Simulation summary

Nb4GeSe8 (F-43m), (001) surface, 10.4 Å film
functional: PBEsol
vacuum work function: 4.73 eV

monoclinic Bi2Sb2STe5 (P2/m), sheet, number of layers: 2
functional: sX-LDA
CBM depth below vacuum: 4.79 eV

monoclinic GaAgP2S6 (C2)
functional: r2SCAN
average electron effective mass: 0.41 m₀

Mg4In3Ga (P4/mmm), (110) surface, 4.5 Å film
functional: r2SCAN
remark: doubtful
vacuum work function: 3.83 eV

tetragonal FeIrCaGe2(100) slab (I-4m2), 8.1 Å slab
functional: SOGGA
vacuum work function: 4.03 eV

WReS4 (P-1), sheet, 1 layer
functional: r²SCAN+D3(BJ)
calculated energy gap: 0.16 eV

Cu2GaAlS4 (I-42m), Br substituting for S, 1 in 16
functional: r2SCAN
a-axis lattice constant: 5.330 angstrom
unit-cell edge length c: 10.70 angstrom
⟨d⟩ from the doped site to its 4 NNs: 2.689 angstrom
change in average atomic volume: 3.081 %

AlW2, (11-20) film, ~13 Å thick ({110} of the parent cubic lattice), outermost Al replaced by Pt
functional: PBEsol
density of states within about 0.2 eV of the Fermi energy: 0.739 states/eV per atom

hexagonal Ga2Au3Ba (P6/mmm), In substituting for Au (InAu), 1 out of 18
functional: r2SCAN
density of states within about 0.4 eV of the Fermi energy: 0.402 states/eV per atom

tetragonal In2CuPd9 (P4/mmm)
functional: r2SCAN
density of states within about 0.4 eV of the Fermi energy: 0.773 states/eV per atom

monoclinic Zr3PbO7 (P21/m)
functional: BLYP
calculated widest gap in the density of states around E_F: 3.221 eV
calculated gap between the highest occupied and lowest unoccupied levels: 3.221 eV

orthorhombic BiSn2Ag(001) slab (Cmcm), 12.8 Å slab
functional: HSE06
calculated energy gap: 0.00 eV

RuIr (P-3m1)
functional: r2SCAN
a-axis lattice constant: 2.724 angstrom
unit-cell edge length c: 8.679 angstrom
calculated density: 17.47 g cm⁻³
average distance from each atom to its closest neighbor: 2.641 angstrom
minimum interatomic distance: 2.607 angstrom

tetragonal MnRb2Br4 (I4/mmm)
functional: M05
calculated widest gap in the density of states around E_F: 5.670 eV
calculated gap between the highest occupied and lowest unoccupied levels: 5.670 eV
highest spin moment of any atom: 4.551 μB

tetragonal Co3Fe(100) slab (I4/mmm), 5.2 Å slab
functional: PBEsol
vacuum work function: 4.80 eV

orthorhombic ZrHfLa4O10 (Amm2), neutral Hf self-interstitial (Hf_i), 48 atoms per supercell
functional: HSE06
maximum atomic displacement in the host lattice: 2.625 angstrom

B2 TiZn (Pm-3m), neutral Zn vacancy, 32-atom cell
functional: r2SCAN
calculated gap between the highest occupied and lowest unoccupied levels: 0.000 eV

Mn4AlC2As (P-6m2), (11-20) surface, 5.8 Å film
functional: HSE06
calculated energy gap: 0.00 eV

rhombohedral Pb2InLiO6 (R3), neutral Pb vacancy (VPb) (site 2 of 2), 30 atoms per supercell
functional: r2SCAN
net spin magnetization integrated over the cell: 4 μB
highest spin moment of any atom: 0.837 μB

monoclinic AlGa7P7As (Cm), neutral P vacancy (VP) (site 5 of 7), 32 atoms per supercell
functional: r2SCAN
remark: doubtful
net spin magnetization integrated over the cell: 0.111 μB
highest spin moment of any atom: 0.024 μB

IrNi3Ge2 (Pmc21), Si substituting for Ge (next to 4 Ir and 5 Ni), 1 in 8
functional: r2SCAN
substitution energy E_sub: -1.01 eV

hexagonal Zn3AuPt2Y3(10-10) slab (P-62m), 18.9 Å slab
functional: PBEsol
density of states within about 0.2 eV of the Fermi energy: 0.685 states/eV per atom

tetragonal CoCu2Sr2O2S2 (I4/mmm), Ni substituting for Cu (NiCu), 1 out of 8
functional: r2SCAN
remark: doubtful: the cell isn't fully relaxed
density of states within about 0.4 eV of the Fermi energy: 0.107 states/eV per atom
electron spin polarization in an energy window around E_F: -84.37 %
net spin magnetization integrated over the cell: 9 μB
highest spin moment of any atom: 2.433 μB

MoN (P63/mmc), Zn substituting for Mo (site 1 of 2), 1 in 16
functional: r2SCAN
density of states within about 0.4 eV of the Fermi energy: 0.354 states/eV per atom